compound & symmetry & case & theory & remark & result \\
\hline
monoclinic indium gallium aluminum arsenide In₂Ga₃AlAs₆ & P2, monoclinic & Mg_Ga (site 1 of 2), sublattice concentration 1/6 & r2SCAN & - & energy of substitution 0.27 eV \\
monoclinic scandium zirconium antimonide Sc₅ZrSb₆ & C2/m, monoclinic & - & r2SCAN & - & unit-cell edge length a 7.185 Å; b lattice parameter 12.46 Å; cell length c 7.189 Å \\
tetragonal Ta₁₂Os₃Ru intermetallic & I4/mmm, tetragonal & - & PET-OMat-S (machine-learned potential) & - & isotropic aggregate VS 2.328 km/s; Debye temperature from elastic wave velocities 300.9 K \\
Nb & Im-3m & Pt substituting for Nb, 1 in 32 & BLYP & - & average DOS within approximately ±0.4 eV of the Fermi level 1.315 states/eV per atom \\
monoclinic aluminium oxide(0 1 0) slab & P2₁/c, monoclinic & 18.0 Å thick layer & HSE06 & - & E_vac − E_VBM 8.41 eV \\
V3AgS6 & R-3 & - & PET-OMat-S (machine-learned potential) & - & ΔHf -0.76 eV per atom \\
monoclinic palladium copper germanide Pd₆Cu₂Ge(1 0 0) slab & C2/m, monoclinic & 8.0 Å thick layer & PBEsol & - & computed energy gap 0.00 eV \\
hexagonal BaCo₂Ga₉ intermetallic & P6/mmm, hexagonal & neutral Hᵢ, periodic cell with 24 atoms & SG4 & - & average DOS within approximately ±0.4 eV of the Fermi level 0.229 states/eV per atom \\
trigonal strontium calcium oxide SrCa₂O₃(10-10) slab & P-3m1, trigonal & 6.0 Å thick layer & sX-LDA & - & computed Eg^dir 1.524 eV \\
orthorhombic ordered Si₀.₅Ge₀.₂Sn₀.₃ & Imm2, orthorhombic & S_Ge (next to 4 Sn), sublattice concentration 1/6 & HSE12s & - & computed largest energy gap near the Fermi level 0.768 eV; computed E_gap (HOMO-LUMO) 0.768 eV \\
tetragonal lanthanum copper iridium germanide LaCuIrGe₂ & I-4m2, tetragonal & - & HSE06 & - & average DOS within approximately ±0.4 eV of the Fermi level 0.461 states/eV per atom \\
Ti4AgZn & P4/mmm & (110) surface, 4.2 Å film & HSE06 & - & average DOS within approximately ±0.2 eV of the Fermi level 0.817 states/eV per atom \\
orthorhombic yttrium gallium silicide Y₃GaSi₃(0 1 0) slab & Imm2, orthorhombic & 10.4 Å thick layer & HISS & - & average DOS within approximately ±0.2 eV of the Fermi level 0.442 states/eV per atom \\
monoclinic ordered YSc₁.₅Al₀.₅N₃ & C2, monoclinic & neutral v_Al, periodic cell with 48 atoms & mBEEF & doubtful: the moment doesn't fit the electron count, so bands are partly filled on this k-mesh & computed largest energy gap near the Fermi level 1.151 eV; computed E_gap (HOMO-LUMO) 0.000 eV \\
tetragonal MgZr₂In intermetallic & I4/mmm, tetragonal & (1 0 0)-oriented surface, 10.9 Å thick layer & r2SCAN-L & - & work function 3.79 eV \\
orthorhombic NbV₅CoRh intermetallic & Pmm2, orthorhombic & - & LDA & doubtful: it includes the strain energy of another functional's geometry & energy of mixing ΔE_mix (reference states: Nb₆CoRh and V₆CoRh, both in space group Pm-3) 34.41 meV/atom \\